Compound & Space group & Case & Method & Remark & Specific surface energy [J/m2] & lab value \\
\hline
wurtzite ZnSe & P63mc & (10-10) surface, 7.0 Å film & CHGNet 0.3.0 (machine-learned potential) & - & 0.3 & ZnSe (F-43m): surface energy 0.6 J/m² ((110) face, fracture energy, fracture experiments) \\
aluminum indium phosphide (Al5InP6) & Cm & (010) face, 5.9-Å-thick slab & GGA-PBE & doubtful: it includes the strain energy of another functional's geometry & 0.9 & - \\
LiNiSSe & P3m1 & (11-20) face, 6.9-Å-thick slab & PET-OMat-S (machine-learned potential) & - & 0.6 & - \\
lithium copper sulfide (LiCuS) & P42/mmc & (101) face, 9.5-Å-thick slab & GGA-PBEsol & - & 0.3 & - \\
calcium magnesium hydride (CaMgH4) & P21/m & (001) face, 12.0-Å-thick slab & GGA-PBE & - & 0.2 & - \\
AuCuSn2 intermetallic & P-3m1 & (11-20) face, 6.3-Å-thick slab & GGA-PBEsol & - & 0.9 & - \\
yttrium scandium nitride (Y2Sc3N5) & Immm & (010) face, 9.4-Å-thick slab & GGA-PBEsol & doubtful: it includes the strain energy of another functional's geometry & 1.3 & - \\
Ta & Im-3m & (110) surface, 7.0 Å film & EAM (force field) & - & 1.8 & Ta (bcc, Im-3m): mean surface energy 2.8 J/m² \\
ordered Sc0.6Al0.4N & C2/m & (100) face, 3.5-Å-thick slab & PET-MAD-S 1.6 (machine-learned potential) & - & 2.3 & - \\
ordered AlP0.8As0.2 & R3m & (11-20) face, 5.8-Å-thick slab & PET-OMat-S (machine-learned potential) & - & 0.9 & - \\
chalcopyrite CuInSe2 & I-42d & (110) surface, 4.2 Å film & GGA-PBE & - & 0.3 & - \\
ordered Sc0.5Ga0.5N & P3m1 & (11-20) face, 5.0-Å-thick slab & PET-OMat-S (machine-learned potential) & - & 1.4 & - \\
titanium aluminum silicide (Ti2AlSi3) & Amm2 & (010) face, 3.6-Å-thick slab & GGA-PBE & doubtful: it includes the strain energy of another functional's geometry & 2.0 & - \\
MgAg3 & I4/mmm & (100) surface, 6.1 Å film & GGA-PBE & doubtful: it includes the strain energy of another functional's geometry & 0.9 & - \\
h-magnesia & - & (0001) face, 6.3-Å-thick slab & r²SCAN & doubtful: it includes the strain energy of another functional's geometry & 1.0 & MgO (Fm-3m): mean surface energy 1 J/m² (298 K) \\
NaIn2 & P6/mmm & (10-11) surface, 8.3 Å film & PBE+D3 & doubtful: it includes the strain energy of another functional's geometry & 0.5 & - \\
hafnium vanadium silicide (HfVSi) & P4/nmm & (100) face, 5.4-Å-thick slab & LDA & doubtful: it includes the strain energy of another functional's geometry & 2.9 & - \\
ordered Sc0.75In0.25N & C2/m & (010) face, 4.9-Å-thick slab & PET-OMat-S+D3(BJ) (machine-learned potential) & - & 3.0 & - \\
Li5NCl2 & R-3m & (11-20) face, 5.4-Å-thick slab & GGA-PBEsol & - & 0.5 & - \\
NaCl-type scandium bismuthide & - & (001) face, 5.9-Å-thick slab & GGA-PBEsol & - & 0.6 & - \\
Li2Pt & P6/mmm & (11-20) surface, 8.3 Å film & r²SCAN & doubtful: it includes the strain energy of another functional's geometry & 0.9 & - \\
PtNi2 & I4/mmm & (100) surface, 4.0 Å film & LDA & doubtful: the cell's symmetry or starting geometry may have kept it from a lower structure & 2.7 & - \\
InAl2PAs2 & Imm2 & (100) face, 6.1-Å-thick slab & PBE+D4 & doubtful: it includes the strain energy of another functional's geometry & 0.9 & - \\
indium gallium aluminum nitride (InGaAl2N4) & I-4 & (100) face, 4.6-Å-thick slab & GGA-PBE & - & 2.2 & - \\
L10 iron platinum & - & (110) face, 5.7-Å-thick slab & WC & doubtful: it includes the strain energy of another functional's geometry & 2.7 & - \\
galena (PbS) & Fm-3m & (001) surface, 11.8 Å film & LDA & - & 0.4 & - \\
chromium difluoride & P21/c & (001) face, 11.8-Å-thick slab & CHGNet 0.3.0 (machine-learned potential) & - & 0.5 & - \\
SnPbSi3CGe4 & Cm & (010) face, 7.8-Å-thick slab & PW91 & doubtful: it includes the strain energy of another functional's geometry & 0.6 & - \\
zinc silicon nitride & R3m & (11-20) face, 4.6-Å-thick slab & GGA-PBEsol & - & 1.5 & - \\
Heusler LiPd2Ga & Fm-3m & (110) surface, 8.4 Å film & LDA & doubtful: it includes the strain energy of another functional's geometry & 1.5 & - \\
Li3PS4 & I-42m & (100) surface, 11.2 Å film & LDA & doubtful: it includes the strain energy of another functional's geometry & 0.6 & - \\
KAgSb2S4 & C2 & (100) surface, 17.1 Å film & PET-OMAD-S (machine-learned potential) & - & 0.1 & - \\